[DFT-PBEsol] Fe3 Ga1 Ta2 in P6₃/mmc, hexagonal, Pb incorporated on the Ga sublattice (PbGa), 1 out of 6: density of states within about 0.4 eV of the Fermi level = 0.910 states/eV per atom, spin polarisation near the Fermi level = 4.97 %, net spin moment of the cell = 26.29 μB, largest spin moment on one atom = 1.563 μB
[HISS] (11-20)-oriented Al4 As1 In1 Sb4 surface in R3m, rhombohedral, film thickness 6.5 Å: ionization energy = 5.56 eV